Crystal & Space group & System & Method & Result \\
\hline
Ta4Rh & I4/m & - & PBEsol+DMFT & largest lasting moment of a d shell in the paramagnet 0.031 μB; largest instantaneous moment of a d shell 1.272 μB; mass enhancement of the quasiparticles 1.018 \\
Cl & I-43m & - & DFT-LDA & calculated band gap 1.8 eV \\
beta-Li3N & - & +4.5% shear strain between [11-20] and [1-100] & RS-DDH & calculated smallest direct gap 3.618 eV \\
MoTaCN & P3m1 & - & PET-OMat-S (machine-learned potential) & elastic constant C44 208.2 GPa; Poisson's ratio (Hill average) 0.245; longitudinal speed of sound in a polycrystal 7.179 km/s; transverse speed of sound in a polycrystal 4.175 km/s; elastic Debye temperature 624.0 K \\
NiCo2Fe5 & P42/mmc & - & SevenNet-0 (machine-learned potential) & volume 12 Å³ per atom \\
B2 HfNi & Pm-3m & - & DFT-LDA & density of states within about 0.2 eV of the Fermi level 0.877 states/eV per atom; mean Fermi velocity 5.028 10⁵ m/s; shear modulus (Hill average) 42.25 GPa; Young's modulus (Hill average) 117.4 GPa; elastic constant C11 225.0 GPa; elastic constant C12 152.8 GPa \\
Mo6Ta & R-3m & - & PET-MAD-S 1.6 (machine-learned potential) & volume 16 Å³ per atom \\
Gd2Mn2O7 & C2/m & -1.2% uniaxial strain along [100] & GGA-PBEsol & net magnetic moment 1.8 μB per atom \\